Relaxed structures from a DFT study of O3 adsorbed on Pt(111), with a quarter layer of O in fcc hollows (2×2)

They can include metastable forms and reference structures, such as a clean host or a free molecule. Learned potentials proposed many of the starting structures, and made any amorphous part.

A slab (O7Pt64), relaxed in r2SCAN+rVV10 with the first 32 atoms held:
71
Lattice="11.1024 0 0 -5.5512 9.615 0 0 0 25" pbc="T T F"
Pt 0 1.603 5
Pt 2.776 1.603 5
Pt 5.551 1.603 5
Pt 8.327 1.603 5
Pt -1.388 4.006 5
Pt 1.388 4.006 5
Pt 4.163 4.006 5
Pt 6.939 4.006 5
Pt -2.776 6.41 5
Pt 0 6.41 5
Pt 2.776 6.41 5
Pt 5.551 6.41 5
Pt -4.163 8.814 5
Pt -1.388 8.814 5
Pt 1.388 8.814 5
Pt 4.163 8.814 5
Pt 1.388 0.801 7.266
Pt 4.163 0.801 7.266
Pt 6.939 0.801 7.266
Pt 9.715 0.801 7.266
Pt 0 3.205 7.266
Pt 2.776 3.205 7.266
Pt 5.551 3.205 7.266
Pt 8.327 3.205 7.266
Pt -1.388 5.609 7.266
Pt 1.388 5.609 7.266
Pt 4.163 5.609 7.266
Pt 6.939 5.609 7.266
Pt -2.776 8.012 7.266
Pt 0 8.012 7.266
Pt 2.776 8.012 7.266
Pt 5.551 8.012 7.266
Pt -1.346 2.368 9.487
Pt 4.208 2.364 9.494
Pt -2.743 4.784 9.504
Pt 0.048 4.782 9.489
Pt 2.815 4.78 9.493
Pt 5.6 4.771 9.492
Pt -4.122 7.186 9.494
Pt 1.426 7.194 9.511
Pt -2.742 9.589 9.487
Pt 0.052 9.584 9.534
Pt 2.816 9.577 9.541
Pt 1.443 2.369 9.594
Pt 6.975 2.375 9.604
Pt -1.351 7.185 9.612
Pt 4.213 7.171 9.613
Pt 5.534 9.571 9.579
Pt -1.322 3.966 11.726
Pt 4.242 3.951 11.744
Pt -4.076 8.781 11.738
Pt 0.151 1.642 11.833
Pt 2.801 1.599 11.846
Pt 8.334 1.609 11.808
Pt 2.873 6.35 11.801
Pt -0.014 6.382 11.838
Pt 5.578 6.359 11.81
Pt 1.416 8.767 11.805
Pt 5.658 1.609 11.872
Pt 1.457 3.909 11.855
Pt 7.005 3.906 11.872
Pt -2.669 6.399 11.864
Pt -1.349 8.716 11.862
Pt 4.282 8.671 12.019
O 9.813 0.858 12.936
O 4.227 0.762 12.996
O 1.433 5.56 12.975
O 7.005 5.564 13.001
O 1.457 8.575 13.807
O 3.67 8.009 13.912
O 2.713 8.83 14.393

A slab (O7Pt64), relaxed in r2SCAN+rVV10 with the first 32 atoms held:
71
Lattice="11.1024 0 0 -5.5512 9.615 0 0 0 25" pbc="T T F"
Pt 0 1.603 5
Pt 2.776 1.603 5
Pt 5.551 1.603 5
Pt 8.327 1.603 5
Pt -1.388 4.006 5
Pt 1.388 4.006 5
Pt 4.163 4.006 5
Pt 6.939 4.006 5
Pt -2.776 6.41 5
Pt 0 6.41 5
Pt 2.776 6.41 5
Pt 5.551 6.41 5
Pt -4.163 8.814 5
Pt -1.388 8.814 5
Pt 1.388 8.814 5
Pt 4.163 8.814 5
Pt 1.388 0.801 7.266
Pt 4.163 0.801 7.266
Pt 6.939 0.801 7.266
Pt 9.715 0.801 7.266
Pt 0 3.205 7.266
Pt 2.776 3.205 7.266
Pt 5.551 3.205 7.266
Pt 8.327 3.205 7.266
Pt -1.388 5.609 7.266
Pt 1.388 5.609 7.266
Pt 4.163 5.609 7.266
Pt 6.939 5.609 7.266
Pt -2.776 8.012 7.266
Pt 0 8.012 7.266
Pt 2.776 8.012 7.266
Pt 5.551 8.012 7.266
Pt -1.357 2.386 9.487
Pt 4.191 2.376 9.489
Pt -2.749 4.787 9.504
Pt 2.796 4.788 9.498
Pt 5.585 4.787 9.495
Pt -4.14 7.188 9.491
Pt 1.409 7.19 9.542
Pt -5.54 9.598 9.499
Pt -2.747 9.596 9.489
Pt 0.037 9.592 9.525
Pt 2.788 9.575 9.518
Pt 1.404 2.373 9.593
Pt 6.978 2.383 9.612
Pt 0.041 4.836 9.56
Pt -1.365 7.188 9.608
Pt 4.201 7.19 9.603
Pt -1.35 3.945 11.742
Pt 4.215 3.97 11.728
Pt -4.139 8.774 11.739
Pt 2.756 1.596 11.842
Pt 8.328 1.603 11.838
Pt 1.442 3.861 11.834
Pt -2.722 6.411 11.82
Pt 2.885 6.397 11.827
Pt -1.392 8.757 11.807
Pt 1.421 8.793 11.809
Pt 0.087 1.586 11.86
Pt 5.638 1.629 11.856
Pt 6.979 3.914 11.867
Pt 5.539 6.402 11.853
Pt 4.211 8.718 11.859
Pt -0.066 6.359 12.002
O 4.198 0.788 12.974
O 9.755 0.76 12.993
O 1.501 5.495 12.953
O 6.978 5.575 12.997
O 1.353 8.819 13.81
O -0.366 7.294 13.885
O 0.787 7.674 14.435

A slab (O7Pt64), relaxed in r2SCAN+rVV10 with the first 32 atoms held:
71
Lattice="11.1024 0 0 -5.5512 9.615 0 0 0 25" pbc="T T F"
Pt 0 1.603 5
Pt 2.776 1.603 5
Pt 5.551 1.603 5
Pt 8.327 1.603 5
Pt -1.388 4.006 5
Pt 1.388 4.006 5
Pt 4.163 4.006 5
Pt 6.939 4.006 5
Pt -2.776 6.41 5
Pt 0 6.41 5
Pt 2.776 6.41 5
Pt 5.551 6.41 5
Pt -4.163 8.814 5
Pt -1.388 8.814 5
Pt 1.388 8.814 5
Pt 4.163 8.814 5
Pt 1.388 0.801 7.266
Pt 4.163 0.801 7.266
Pt 6.939 0.801 7.266
Pt 9.715 0.801 7.266
Pt 0 3.205 7.266
Pt 2.776 3.205 7.266
Pt 5.551 3.205 7.266
Pt 8.327 3.205 7.266
Pt -1.388 5.609 7.266
Pt 1.388 5.609 7.266
Pt 4.163 5.609 7.266
Pt 6.939 5.609 7.266
Pt -2.776 8.012 7.266
Pt 0 8.012 7.266
Pt 2.776 8.012 7.266
Pt 5.551 8.012 7.266
Pt -1.38 2.395 9.527
Pt 4.181 2.378 9.479
Pt -2.756 4.792 9.517
Pt 0.015 4.781 9.494
Pt 2.784 4.787 9.486
Pt 5.577 4.794 9.482
Pt -4.118 7.181 9.52
Pt 1.391 7.184 9.532
Pt 0.015 9.591 9.52
Pt 2.769 9.579 9.521
Pt 5.559 9.596 9.478
Pt 1.394 2.359 9.589
Pt 6.965 2.383 9.605
Pt -1.372 7.181 9.636
Pt 4.191 7.201 9.597
Pt -2.704 9.57 9.555
Pt 4.187 3.984 11.719
Pt -4.182 8.822 11.719
Pt 2.719 1.637 11.813
Pt 5.604 1.649 11.815
Pt -1.387 3.856 11.78
Pt 1.413 3.891 11.832
Pt 6.944 3.923 11.839
Pt 0.082 6.395 11.808
Pt 2.896 6.391 11.826
Pt 5.5 6.412 11.821
Pt 1.441 8.792 11.805
Pt 0.063 1.578 11.853
Pt 8.276 1.568 11.861
Pt -2.814 6.479 11.914
Pt 4.191 8.726 11.863
Pt -1.386 8.743 11.993
O -1.365 5.487 12.931
O 9.735 0.756 13.005
O 4.153 0.898 12.972
O 1.511 5.535 12.978
O 6.863 5.556 13.013
O 0.856 8.752 13.731
O -0.345 8.169 13.759

A slab (O7Pt64), relaxed in r2SCAN+rVV10 with the first 32 atoms held:
71
Lattice="11.1024 0 0 -5.5512 9.615 0 0 0 25" pbc="T T F"
Pt 0 1.603 5
Pt 2.776 1.603 5
Pt 5.551 1.603 5
Pt 8.327 1.603 5
Pt -1.388 4.006 5
Pt 1.388 4.006 5
Pt 4.163 4.006 5
Pt 6.939 4.006 5
Pt -2.776 6.41 5
Pt 0 6.41 5
Pt 2.776 6.41 5
Pt 5.551 6.41 5
Pt -4.163 8.814 5
Pt -1.388 8.814 5
Pt 1.388 8.814 5
Pt 4.163 8.814 5
Pt 1.388 0.801 7.266
Pt 4.163 0.801 7.266
Pt 6.939 0.801 7.266
Pt 9.715 0.801 7.266
Pt 0 3.205 7.266
Pt 2.776 3.205 7.266
Pt 5.551 3.205 7.266
Pt 8.327 3.205 7.266
Pt -1.388 5.609 7.266
Pt 1.388 5.609 7.266
Pt 4.163 5.609 7.266
Pt 6.939 5.609 7.266
Pt -2.776 8.012 7.266
Pt 0 8.012 7.266
Pt 2.776 8.012 7.266
Pt 5.551 8.012 7.266
Pt 2.803 0.007 9.522
Pt -1.358 2.394 9.513
Pt 4.181 2.384 9.519
Pt -2.739 4.785 9.528
Pt 2.795 4.789 9.509
Pt 5.554 4.774 9.527
Pt -4.14 7.181 9.483
Pt 1.42 7.185 9.484
Pt -5.528 9.605 9.494
Pt 0.023 9.606 9.494
Pt 2.814 9.603 9.484
Pt 1.426 2.381 9.626
Pt 6.967 2.387 9.607
Pt 0.034 4.762 9.561
Pt -1.366 7.198 9.592
Pt 4.2 7.198 9.608
Pt -4.143 8.746 11.73
Pt 1.445 8.8 11.721
Pt 0.071 1.595 11.812
Pt 5.653 1.607 11.839
Pt 8.316 1.6 11.834
Pt 6.974 3.929 11.849
Pt -1.402 4.029 11.841
Pt 4.27 4.022 11.779
Pt 2.875 6.441 11.844
Pt 5.548 6.436 11.846
Pt -0.014 6.471 11.811
Pt -1.329 8.72 11.83
Pt 2.742 1.456 11.937
Pt 1.327 3.988 11.877
Pt -2.694 6.45 11.858
Pt 4.199 8.741 11.861
O 4.288 0.714 13.014
O 9.752 0.786 12.991
O 2.864 3.208 12.957
O 6.985 5.591 12.987
O 1.409 5.679 12.985
O -1.416 4.01 13.827
O -1.349 5.125 14.406

A slab (O4Pt64), relaxed in r2SCAN+rVV10 with the first 32 atoms held:
68
Lattice="11.1024 0 0 -5.5512 9.615 0 0 0 25" pbc="T T F"
Pt 0 1.603 5
Pt 2.776 1.603 5
Pt 5.551 1.603 5
Pt 8.327 1.603 5
Pt -1.388 4.006 5
Pt 1.388 4.006 5
Pt 4.163 4.006 5
Pt 6.939 4.006 5
Pt -2.776 6.41 5
Pt 0 6.41 5
Pt 2.776 6.41 5
Pt 5.551 6.41 5
Pt -4.163 8.814 5
Pt -1.388 8.814 5
Pt 1.388 8.814 5
Pt 4.163 8.814 5
Pt 1.388 0.801 7.266
Pt 4.163 0.801 7.266
Pt 6.939 0.801 7.266
Pt 9.715 0.801 7.266
Pt 0 3.205 7.266
Pt 2.776 3.205 7.266
Pt 5.551 3.205 7.266
Pt 8.327 3.205 7.266
Pt -1.388 5.609 7.266
Pt 1.388 5.609 7.266
Pt 4.163 5.609 7.266
Pt 6.939 5.609 7.266
Pt -2.776 8.012 7.266
Pt 0 8.012 7.266
Pt 2.776 8.012 7.266
Pt 5.551 8.012 7.266
Pt -1.34 2.37 9.498
Pt 4.206 2.376 9.492
Pt -2.734 4.78 9.514
Pt 0.047 4.778 9.483
Pt 2.816 4.813 9.53
Pt 5.597 4.772 9.498
Pt -4.107 7.174 9.5
Pt 1.444 7.184 9.498
Pt -5.521 9.572 9.546
Pt -2.707 9.589 9.496
Pt 2.835 9.584 9.513
Pt 1.44 2.34 9.575
Pt 6.986 2.377 9.605
Pt -1.362 7.198 9.575
Pt 4.237 7.19 9.605
Pt 0.073 9.576 9.561
Pt -4.026 8.777 11.729
Pt 2.781 1.599 11.844
Pt 8.345 1.606 11.829
Pt 4.221 3.942 11.758
Pt -1.294 3.974 11.757
Pt 1.448 3.972 11.807
Pt 0.095 6.323 11.777
Pt 5.574 6.375 11.796
Pt 1.398 8.796 11.769
Pt 0.145 1.647 11.854
Pt 5.655 1.626 11.867
Pt 7.015 3.909 11.874
Pt 2.8 6.217 11.893
Pt -2.618 6.393 11.868
Pt -1.316 8.671 11.888
Pt 4.359 8.731 11.909
O 4.226 0.759 12.981
O 9.807 0.844 12.99
O 7.012 5.574 12.983
O 2.779 7.917 12.954

A slab (O7Pt64), relaxed in rev-vdW-DF2 with the first 32 atoms held:
71
Lattice="11.1835 0 0 -5.5917 9.6852 0 0 0 25.1825" pbc="T T F"
Pt 0 1.615 5.036
Pt 2.796 1.615 5.036
Pt 5.591 1.615 5.036
Pt 8.388 1.615 5.036
Pt -1.398 4.035 5.036
Pt 1.398 4.035 5.036
Pt 4.193 4.035 5.036
Pt 6.99 4.035 5.036
Pt -2.796 6.457 5.036
Pt 0 6.457 5.036
Pt 2.796 6.457 5.036
Pt 5.592 6.457 5.036
Pt -4.193 8.878 5.036
Pt -1.398 8.878 5.036
Pt 1.398 8.878 5.036
Pt 4.193 8.878 5.036
Pt 1.398 0.807 7.319
Pt 4.193 0.807 7.319
Pt 6.99 0.807 7.319
Pt 9.786 0.807 7.319
Pt 0 3.228 7.319
Pt 2.796 3.228 7.319
Pt 5.592 3.228 7.319
Pt 8.388 3.228 7.319
Pt -1.398 5.65 7.319
Pt 1.398 5.65 7.319
Pt 4.193 5.65 7.319
Pt 6.99 5.65 7.319
Pt -2.796 8.07 7.319
Pt 0 8.07 7.319
Pt 2.796 8.07 7.319
Pt 5.592 8.07 7.319
Pt -2.751 9.676 9.547
Pt -1.369 2.403 9.552
Pt 4.229 2.404 9.556
Pt -2.772 4.829 9.569
Pt 0.037 4.835 9.594
Pt 2.811 4.845 9.622
Pt 5.625 4.825 9.557
Pt -4.148 7.244 9.553
Pt 1.418 7.252 9.575
Pt 4.253 7.26 9.646
Pt -5.574 9.663 9.595
Pt 0.06 9.67 9.62
Pt 2.843 9.665 9.576
Pt 1.438 2.405 9.675
Pt 7.023 2.41 9.679
Pt -1.367 7.255 9.679
Pt -1.34 4.025 11.808
Pt 4.258 3.998 11.83
Pt -4.102 8.863 11.804
Pt 1.395 8.903 11.849
Pt 2.798 1.612 11.905
Pt 8.393 1.637 11.909
Pt 0.113 1.654 11.888
Pt 2.821 6.322 11.886
Pt 5.602 6.449 11.871
Pt -2.694 6.471 11.909
Pt -1.372 8.807 11.923
Pt 5.679 1.659 11.957
Pt 1.461 3.995 11.996
Pt 7.045 3.964 11.954
Pt 0.057 6.438 11.961
Pt 4.373 8.822 12.01
O 2.775 8.002 13.036
O 4.243 0.797 13.097
O 9.857 0.881 13.092
O 7.046 5.634 13.083
O 1.228 4.189 14.009
O 0.166 6.24 13.982
O 1.29 5.529 14.403

A slab (O7Pt64), relaxed in vdW-DF2 with the first 32 atoms held:
71
Lattice="11.6431 0 0 -5.8215 10.0832 0 0 0 26.2175" pbc="T T F"
Pt 0 1.681 5.243
Pt 2.911 1.681 5.243
Pt 5.821 1.681 5.243
Pt 8.732 1.681 5.243
Pt -1.456 4.201 5.243
Pt 1.456 4.201 5.243
Pt 4.366 4.201 5.243
Pt 7.277 4.201 5.243
Pt -2.911 6.722 5.243
Pt 0 6.722 5.243
Pt 2.911 6.722 5.243
Pt 5.821 6.722 5.243
Pt -4.366 9.243 5.243
Pt -1.456 9.243 5.243
Pt 1.456 9.243 5.243
Pt 4.366 9.243 5.243
Pt 1.456 0.84 7.62
Pt 4.366 0.84 7.62
Pt 7.277 0.84 7.62
Pt 10.188 0.84 7.62
Pt 0 3.361 7.62
Pt 2.911 3.361 7.62
Pt 5.821 3.361 7.62
Pt 8.732 3.361 7.62
Pt -1.456 5.882 7.62
Pt 1.456 5.882 7.62
Pt 4.366 5.882 7.62
Pt 7.277 5.882 7.62
Pt -2.911 8.402 7.62
Pt 0 8.402 7.62
Pt 2.911 8.402 7.62
Pt 5.821 8.402 7.62
Pt -1.412 2.488 9.938
Pt 4.42 2.486 9.949
Pt 5.866 5.018 9.941
Pt -4.303 7.542 9.938
Pt -2.835 10.07 9.93
Pt -2.883 5.029 9.961
Pt 0.05 5.037 9.979
Pt 2.934 5.033 10.014
Pt 1.502 7.556 9.971
Pt 3.003 10.045 9.994
Pt -5.788 10.054 10.008
Pt 0.09 10.073 10.019
Pt 1.508 2.505 10.091
Pt 7.335 2.501 10.064
Pt -1.388 7.552 10.088
Pt 4.444 7.555 10.054
Pt 4.469 4.132 12.301
Pt -1.387 4.189 12.268
Pt 5.821 6.717 12.332
Pt -4.191 9.241 12.275
Pt 1.513 9.32 12.328
Pt 0.143 1.742 12.414
Pt 2.895 1.685 12.431
Pt 8.735 1.701 12.406
Pt 2.969 6.555 12.389
Pt -2.744 6.76 12.423
Pt -1.363 9.132 12.449
Pt 5.979 1.749 12.507
Pt 7.367 4.088 12.5
Pt 1.558 4.15 12.5
Pt 0.109 6.704 12.457
Pt 4.826 9.125 12.878
O 2.961 8.359 13.441
O 4.447 0.83 13.534
O 7.346 5.879 13.502
O 10.261 0.957 13.582
O 0.226 6.486 14.528
O 1.331 4.383 14.559
O 1.399 5.772 14.943

A slab (O7Pt64), relaxed in rev-vdW-DF2 with the first 32 atoms held:
71
Lattice="11.1835 0 0 -5.5917 9.6852 0 0 0 25.1825" pbc="T T F"
Pt 0 1.615 5.036
Pt 2.796 1.615 5.036
Pt 5.591 1.615 5.036
Pt 8.388 1.615 5.036
Pt -1.398 4.035 5.036
Pt 1.398 4.035 5.036
Pt 4.193 4.035 5.036
Pt 6.99 4.035 5.036
Pt -2.796 6.457 5.036
Pt 0 6.457 5.036
Pt 2.796 6.457 5.036
Pt 5.592 6.457 5.036
Pt -4.193 8.878 5.036
Pt -1.398 8.878 5.036
Pt 1.398 8.878 5.036
Pt 4.193 8.878 5.036
Pt 1.398 0.807 7.319
Pt 4.193 0.807 7.319
Pt 6.99 0.807 7.319
Pt 9.786 0.807 7.319
Pt 0 3.228 7.319
Pt 2.796 3.228 7.319
Pt 5.592 3.228 7.319
Pt 8.388 3.228 7.319
Pt -1.398 5.65 7.319
Pt 1.398 5.65 7.319
Pt 4.193 5.65 7.319
Pt 6.99 5.65 7.319
Pt -2.796 8.07 7.319
Pt 0 8.07 7.319
Pt 2.796 8.07 7.319
Pt 5.592 8.07 7.319
Pt 4.206 2.398 9.547
Pt 5.612 4.833 9.55
Pt 5.596 9.672 9.547
Pt -1.393 2.419 9.593
Pt -2.782 4.835 9.585
Pt 0.01 4.824 9.562
Pt 2.799 4.828 9.553
Pt -4.156 7.238 9.587
Pt 1.399 7.244 9.599
Pt -2.736 9.648 9.612
Pt 0.012 9.664 9.589
Pt 2.79 9.659 9.585
Pt 1.4 2.385 9.659
Pt 7.01 2.406 9.673
Pt -1.388 7.24 9.704
Pt 4.216 7.26 9.666
Pt 4.21 4.017 11.797
Pt -4.211 8.891 11.803
Pt 0.058 1.597 11.933
Pt 8.334 1.588 11.937
Pt 2.735 1.65 11.901
Pt 5.638 1.665 11.897
Pt -1.401 3.898 11.857
Pt 1.42 3.929 11.911
Pt 6.987 3.959 11.919
Pt 2.911 6.443 11.908
Pt 0.079 6.457 11.898
Pt 5.534 6.466 11.904
Pt 4.218 8.8 11.941
Pt 1.446 8.861 11.887
Pt -2.845 6.535 12.003
Pt -1.392 8.809 12.055
O -1.381 5.535 13.024
O 9.801 0.77 13.101
O 4.181 0.898 13.064
O 1.522 5.581 13.076
O 6.901 5.599 13.11
O 0.894 8.826 13.848
O -0.304 8.258 13.916

A slab (O7Pt64), relaxed in vdW-DF2 with the first 32 atoms held:
71
Lattice="11.6431 0 0 -5.8215 10.0832 0 0 0 26.2175" pbc="T T F"
Pt 0 1.681 5.243
Pt 2.911 1.681 5.243
Pt 5.821 1.681 5.243
Pt 8.732 1.681 5.243
Pt -1.456 4.201 5.243
Pt 1.456 4.201 5.243
Pt 4.366 4.201 5.243
Pt 7.277 4.201 5.243
Pt -2.911 6.722 5.243
Pt 0 6.722 5.243
Pt 2.911 6.722 5.243
Pt 5.821 6.722 5.243
Pt -4.366 9.243 5.243
Pt -1.456 9.243 5.243
Pt 1.456 9.243 5.243
Pt 4.366 9.243 5.243
Pt 1.456 0.84 7.62
Pt 4.366 0.84 7.62
Pt 7.277 0.84 7.62
Pt 10.188 0.84 7.62
Pt 0 3.361 7.62
Pt 2.911 3.361 7.62
Pt 5.821 3.361 7.62
Pt 8.732 3.361 7.62
Pt -1.456 5.882 7.62
Pt 1.456 5.882 7.62
Pt 4.366 5.882 7.62
Pt 7.277 5.882 7.62
Pt -2.911 8.402 7.62
Pt 0 8.402 7.62
Pt 2.911 8.402 7.62
Pt 5.821 8.402 7.62
Pt 11.624 0.022 9.934
Pt 4.382 2.482 9.933
Pt 2.905 5.039 9.927
Pt 5.862 5.042 9.937
Pt -2.901 10.08 9.922
Pt 1.449 2.518 10.04
Pt -1.454 2.589 9.991
Pt -2.883 5.111 10.008
Pt 0 5.11 10.003
Pt -4.3 7.557 10.003
Pt 1.445 7.555 10.021
Pt 4.415 7.554 10.043
Pt 0.03 10.048 9.996
Pt 2.918 10.077 9.969
Pt 7.296 2.519 10.057
Pt -1.424 7.556 10.259
Pt 4.389 4.152 12.244
Pt -1.456 4.196 12.32
Pt 3.049 6.695 12.347
Pt -4.459 9.297 12.284
Pt 0.075 1.744 12.447
Pt 8.676 1.725 12.428
Pt 2.817 1.783 12.45
Pt 1.399 4.134 12.353
Pt 7.32 4.105 12.383
Pt 5.752 6.705 12.431
Pt -1.604 9.293 12.38
Pt 1.563 9.272 12.372
Pt 5.902 1.742 12.457
Pt 4.413 9.104 12.462
Pt -3.042 7.077 12.965
Pt -0.027 7.228 12.979
O 1.55 5.837 13.443
O 10.202 0.807 13.498
O 4.344 0.92 13.551
O -1.506 5.801 13.594
O 7.162 5.758 13.605
O 1.425 9.148 14.476
O 0.547 8.159 14.818

A slab (O4Pt64), relaxed in vdW-DF2 with the first 32 atoms held:
68
Lattice="11.6431 0 0 -5.8215 10.0832 0 0 0 26.2175" pbc="T T F"
Pt 0 1.681 5.243
Pt 2.911 1.681 5.243
Pt 5.821 1.681 5.243
Pt 8.732 1.681 5.243
Pt -1.456 4.201 5.243
Pt 1.456 4.201 5.243
Pt 4.366 4.201 5.243
Pt 7.277 4.201 5.243
Pt -2.911 6.722 5.243
Pt 0 6.722 5.243
Pt 2.911 6.722 5.243
Pt 5.821 6.722 5.243
Pt -4.366 9.243 5.243
Pt -1.456 9.243 5.243
Pt 1.456 9.243 5.243
Pt 4.366 9.243 5.243
Pt 1.456 0.84 7.62
Pt 4.366 0.84 7.62
Pt 7.277 0.84 7.62
Pt 10.188 0.84 7.62
Pt 0 3.361 7.62
Pt 2.911 3.361 7.62
Pt 5.821 3.361 7.62
Pt 8.732 3.361 7.62
Pt -1.456 5.882 7.62
Pt 1.456 5.882 7.62
Pt 4.366 5.882 7.62
Pt 7.277 5.882 7.62
Pt -2.911 8.402 7.62
Pt 0 8.402 7.62
Pt 2.911 8.402 7.62
Pt 5.821 8.402 7.62
Pt 0.05 5.012 9.927
Pt -2.816 10.056 9.949
Pt 1.51 2.444 10.036
Pt -1.403 2.47 9.954
Pt 4.42 2.476 9.954
Pt -2.874 5.019 9.979
Pt 2.961 5.047 9.976
Pt 5.876 5 9.95
Pt -4.304 7.526 9.962
Pt -1.413 7.55 10.033
Pt 1.543 7.546 9.958
Pt -5.781 10.027 10.032
Pt 0.092 10.043 10.031
Pt 3.008 10.037 10.004
Pt 7.341 2.485 10.056
Pt 4.452 7.545 10.089
Pt 4.427 4.104 12.311
Pt -1.347 4.174 12.308
Pt 0.14 6.636 12.327
Pt 5.829 6.676 12.338
Pt -4.133 9.233 12.284
Pt 1.516 9.261 12.335
Pt 8.735 1.673 12.407
Pt 1.534 4.176 12.37
Pt 2.878 1.7 12.467
Pt 5.978 1.727 12.475
Pt 0.166 1.764 12.457
Pt 7.383 4.058 12.495
Pt 2.96 6.481 12.514
Pt -2.681 6.722 12.488
Pt -1.31 9.04 12.524
Pt 4.844 9.093 12.828
O 4.45 0.799 13.5
O 7.357 5.848 13.498
O 2.98 8.324 13.459
O 10.28 0.923 13.558
